Task: estimate the r2SCAN+rVV10 result for BaPd2Ga (space group Pmmn, No. 59).
Answer: net magnetic moment 0.00 μB/atom

Task: estimate the r2SCAN+rVV10 result for In3AsSe3 (space group Cm, No. 8).
Answer: net magnetic moment 0.00 μB/atom